Crystal  Case  Method  Volume [Å³ per atom]
1T-silicon ditelluride  -2% [11-20] uniaxial strain  r²SCAN+D3(BJ)  27.6